Formula  Symmetry  Method  Result
Rb4TlBr5  I4/m  r2SCAN+rVV10  stiffness coefficient c16 7.7 GPa
monoclinic InAg5  C2/m, monoclinic  r²SCAN  stiffness coefficient c46 -14.1 GPa
Na2(SH)I  P21/m  r²SCAN  stiffness coefficient c11 33.8 GPa; stiffness coefficient c12 12.2 GPa; stiffness coefficient c13 12.1 GPa; stiffness coefficient c22 33.2 GPa; stiffness coefficient c23 17.0 GPa; stiffness coefficient c33 31.5 GPa
DyAu2Al2  P4/nmm  r²SCAN  stiffness coefficient c11 166 GPa; stiffness coefficient c12 73.5 GPa; stiffness coefficient c13 96.9 GPa; stiffness coefficient c33 165 GPa; stiffness coefficient c44 43.8 GPa; stiffness coefficient c66 33.6 GPa
Ca2Mn2C3  C2/m  r²SCAN  stiffness coefficient c11 228 GPa; stiffness coefficient c12 52.6 GPa; stiffness coefficient c13 52.9 GPa; stiffness coefficient c22 182 GPa; stiffness coefficient c23 61.4 GPa; stiffness coefficient c33 174 GPa
tetragonal Zn7AgCa2  P-4m2, tetragonal  r²SCAN  stiffness coefficient c11 72.0 GPa; stiffness coefficient c12 47.4 GPa; stiffness coefficient c13 61.8 GPa; stiffness coefficient c33 82.5 GPa; stiffness coefficient c44 25.9 GPa; stiffness coefficient c66 26.2 GPa
triclinic N2H10In2B2P4O18  P-1, triclinic  r²SCAN  stiffness coefficient c24 -5.1 GPa; stiffness coefficient c25 -0.6 GPa; stiffness coefficient c26 -6.4 GPa; stiffness coefficient c34 -14.2 GPa; stiffness coefficient c35 11.0 GPa; stiffness coefficient c36 -10.5 GPa
orthorhombic PdLa2Te  Cmcm, orthorhombic  r2SCAN+rVV10  stiffness coefficient c11 90.5 GPa; stiffness coefficient c12 43.4 GPa; stiffness coefficient c13 56.0 GPa; stiffness coefficient c22 102 GPa; stiffness coefficient c23 46.1 GPa; stiffness coefficient c33 87.8 GPa
orthorhombic Al2Sr2O5  Ima2, orthorhombic  r²SCAN  stiffness coefficient c44 57.7 GPa; stiffness coefficient c55 88.9 GPa; stiffness coefficient c66 65.9 GPa
orthorhombic Al5AuV6  Immm, orthorhombic  r²SCAN  stiffness coefficient c11 222 GPa; stiffness coefficient c12 55.1 GPa; stiffness coefficient c13 85.6 GPa; stiffness coefficient c22 232 GPa; stiffness coefficient c23 104 GPa; stiffness coefficient c33 187 GPa
orthorhombic Al4Au3La2Si2  Cmmm, orthorhombic  r²SCAN  stiffness coefficient c11 166 GPa; stiffness coefficient c12 78.8 GPa; stiffness coefficient c13 66.2 GPa; stiffness coefficient c22 183 GPa; stiffness coefficient c23 71.9 GPa; stiffness coefficient c33 166 GPa
NaIrO3  Cmcm  r²SCAN  stiffness coefficient c44 29.4 GPa; stiffness coefficient c55 51.8 GPa; stiffness coefficient c66 37.8 GPa
orthorhombic Sn3CrV12  Pmmm, orthorhombic  r²SCAN  stiffness coefficient c11 263 GPa; stiffness coefficient c12 59.9 GPa; stiffness coefficient c13 74.3 GPa; stiffness coefficient c22 224 GPa; stiffness coefficient c23 71.6 GPa; stiffness coefficient c33 260 GPa
G-La2Si2O7  -  r²SCAN  stiffness coefficient c44 49.4 GPa; stiffness coefficient c55 47.8 GPa; stiffness coefficient c66 26.6 GPa; stiffness coefficient c15 8.7 GPa; stiffness coefficient c25 2.8 GPa; stiffness coefficient c35 9.0 GPa
triclinic C22H22MnN8O6S2  P-1, triclinic  r2SCAN+rVV10  stiffness coefficient c44 9.5 GPa; stiffness coefficient c55 6.9 GPa; stiffness coefficient c66 5.4 GPa; stiffness coefficient c14 0.8 GPa; stiffness coefficient c15 6.1 GPa; stiffness coefficient c16 -1.8 GPa
monoclinic Ir2Co  C2/m, monoclinic  r²SCAN  stiffness coefficient c11 518 GPa; stiffness coefficient c12 189 GPa; stiffness coefficient c13 227 GPa; stiffness coefficient c22 565 GPa; stiffness coefficient c23 190 GPa; stiffness coefficient c33 464 GPa
rhombohedral In2ZnAg  R-3m, rhombohedral  r²SCAN  stiffness coefficient c11 61.9 GPa; stiffness coefficient c12 56.4 GPa; stiffness coefficient c13 50.1 GPa; stiffness coefficient c33 130 GPa; stiffness coefficient c44 31.1 GPa; stiffness coefficient c14 -3.0 GPa
Ta3SBr7  Cm  r2SCAN+rVV10  stiffness coefficient c44 8.4 GPa; stiffness coefficient c55 9.2 GPa; stiffness coefficient c66 41.5 GPa; stiffness coefficient c15 -2.4 GPa; stiffness coefficient c25 2.5 GPa; stiffness coefficient c35 -0.3 GPa
SnTa2Te4  P21/c  r2SCAN+rVV10  stiffness coefficient c46 1.9 GPa
Ca4HoO(BO3)3  Cm  r²SCAN  stiffness coefficient c46 5.5 GPa
monoclinic AlAg3F6  P21/c, monoclinic  r²SCAN  stiffness coefficient c46 -4.8 GPa
K2Cr4O13  Pc  r²SCAN  stiffness coefficient c11 32.8 GPa; stiffness coefficient c12 5.5 GPa; stiffness coefficient c13 12.3 GPa; stiffness coefficient c22 30.6 GPa; stiffness coefficient c23 9.4 GPa; stiffness coefficient c33 27.9 GPa
triclinic Ni5Se4O12Br2  P-1, triclinic  r2SCAN+U  stiffness coefficient c24 -9.8 GPa; stiffness coefficient c25 -1.9 GPa; stiffness coefficient c26 2.6 GPa; stiffness coefficient c34 2.6 GPa; stiffness coefficient c35 -5.4 GPa; stiffness coefficient c36 -0.6 GPa
cubic InPdBa  P213, cubic  r²SCAN  stiffness coefficient c11 50.3 GPa; stiffness coefficient c12 35.4 GPa; stiffness coefficient c44 7.1 GPa